| formula | symmetry | method | calculated band gap [eV] |
|---|---|---|---|
| Cu2CrS4 | P-42m | SCAN0 | 2.06 |